With HSE06+SOC, we obtain for conduction electrons in LiSrAl3N4 (space group P-1, #2) a maximum S²σ/τ at 300 K for abs(S) ≥ 100 μV/K of 3.3 ×10¹⁰ W/(m K² s) and a maximum S²σ/τ at 600 K for abs(S) ≥ 100 μV/K of 26 ×10¹⁰ W/(m K² s).